{"formula": "MoNbS2Se2", "sg": "P-1", "case": "neutral point defect Mo_{Se} (next to 2 Mo and 1 Nb), pure-element reservoirs, 24-atom supercell", "xc": "r2SCAN+rVV10", "ΔEf [eV]": 3.89}